First-principles data

Ca₂MgRuO₆ [C2/m], Sr substitutional on Mg (SrMg), 1 of 4 replaced by PBEsol => substitution energy E_sub 1.3 eV
SrMg₂Ag₉ [C2/m], Zn substitutional on Ag (ZnAg) (site 1 of 3), 1 of 27 replaced by PET-MAD-S 1.6 (machine-learned potential) => substitution energy E_sub -0.4 eV
SrMgCu2Si2 [P-3m1], Sn substituting for Mg, 1 in 4 by r2SCAN => substitution energy E_sub 1.7 eV
MgZn₃Se₃Te [P3m1], Bi substitutional on Te (BiTe), 1 of 4 replaced by PBEsol => substitution energy E_sub 1.7 eV
BaZn₃Al₄ [P4/mmm], Sn substitutional on Al (SnAl), 1 of 16 replaced by r2SCAN+rVV10+SOC (remark: doubtful) => substitution energy E_sub -0.1 eV
Nb5Se4 [I4/m], Sn substituting for Nb (12-fold site), 1 in 15 by PBEsol => substitution energy E_sub 1.7 eV
trigonal Na₃InCl₆, Te substitutional on Cl (TeCl), 1 of 24 replaced by HSE06 => substitution energy E_sub 3.0 eV
LaNi₄Cu [F4̄3m], Ag substitutional on Cu (AgCu), 1 of 4 replaced by rMS-RPBEl (remark: doubtful: it includes the strain energy of another functional's geometry) => substitution energy E_sub -0.1 eV